Calculated properties

Compound & Case & Functional & Remark & Result \\
\hline
β-Si3N4(0001) with 6.0 NH2 and 6.0 NH per nm² & band of the wag of NH2 bonded to two Si (mixed with the twist of NH2 bonded to two Si; one mode per cell) at the reacting site before the step N-MoCl4* + NH3 → N-MoCl3(NH2)* + HCl (earlier: MoCl5 binds at N-H and loses Cl as HCl; one surface proton had also moved), 1.5 nm² cell & rev-vdW-DF2 & not checked against measurements & IR intensity per cell with the field normal to the surface 11 km/mol \\
reaction Al(CH3CH(CH2)CH3)(Me-amd)* → Al(Me-amd)* + CH3CH(CH2)CH3* on Al-terminated Ni2Al3(10-11) & Me-amd: N,N'-dimethylacetamidinate & harmonic transition-state theory on RPBE//rev-vdW-DF2 & - & log₁₀ of the forward rate constant k$_f$ (s⁻¹) at 200 °C -4.1; log₁₀ of the forward rate constant k$_f$ (s⁻¹) at 300 °C -1.1; log₁₀ of the forward rate constant k$_f$ (s⁻¹) at 400 °C 1.1; lg(k$_{rev}$/s⁻¹) at 300 °C, site-normalised, unit coverages 2.2 \\
bare Rh(111) surface & Cl atom (in ClGa; bonded to Ga) of reacted GaCl3 (split into ClGa (on Rh) and 2 × Cl (on Rh)), adsorbate coverage of 1.01 per nm² & r2SCAN ΔSCF on r2SCAN+rVV10 geometries & its lab check passed, but had no case like this; other products may be lower; a charge-transfer final state, so the main line may lie higher & E$_B$(Cl 2p3/2) (E$_F$ = 0, calibrated to one experimental line) 198.29 eV \\
V_O near the HfO$_2$/Ge(001) interface & 1.2 Å into the amorphous HfO2 from interface 1, the upper (001) face of Ge against HfO2, at a site bonded to 1 Ge + 1 Hf & hybrid DFT (HSE06) & one site in one model & total spin magnetisation in charge state +1 1 Bohr magnetons; shortest Ge-Hf distance across the vacancy in charge state +1 3.45 angstrom; Hirshfeld spin moment of the Ge atom carrying the most spin, charge state +1 0.24 Bohr magnetons \\
anatase TiO$_2$(001) hydroxylated to 4.7 terminal OH groups/nm² & C atom (in C4H11O3Ti; bonded to 3 H and C; one of 2 alike) of the adsorbed product of the step O-Ti(OEt)3* + H2O → O-Ti(OH)(OEt)2* + EtOH (earlier: Ti(OEt)4 monomer binds at O-H and loses OEt as EtOH), adsorbate coverage of 0.78 per nm² & r2SCAN ΔSCF on r2SCAN+rVV10 geometries & its lab check passed, but had no case like this; the real surface's full reconstruction is left out; the product may have lower forms & C 1s core-level binding energy (CLBE, from the surface's pre-adsorption vacuum level, aligned to one measured peak) 289.93 eV \\
the second transition state in the aqueous oxidation of the Si-C bond of Si(OH)F2-CH2SiH3 (a cluster model of SiC or SiCO) by H2SO5 & 3 further explicit waters, etchant at 1 mol/L, its parts already together, multistep oxidation; at this point: C-O forms, Si-C breaks, O-O breaks and H transfer & B3LYP-D4/C-PCM & - & Si–C distance to the leaving group 1.954 angstrom; magnitude of the imaginary frequency ν‡ 513 1/cm \\
SiHMe3 adsorbed on Si0.5Ge0.5(100), with OH on each dimer's Si and H on its Ge, on alternate sides of the row & coverage 0.82 per nm², reacted: split into SiC3H10O (with OH from the surface, unbound) and H (on Si), 1 Si-H bond opened & r2SCAN+rVV10 & not checked against measurements; one random arrangement of the alloy; other products may be lower & adsorption energy with surface reaction, referenced to the gas-phase molecule (exothermic negative) -0.81 eV \\
bare β-Ga2O3(010) & ordered monolayer of the carboxylic acid C13H26O2 (R-COOH → RCOO* + H*, R = dodecyl, H* on a surface anion), 1.46 molecules per nm², 1 per cell & BEEF-vdW on rev-vdW-DF2 geometries & this kind of calculation missed its lab check; such changes were mostly too negative & work function shift ΔΦ on coating (vacuum-level step, excluding band bending) -1.21 eV \\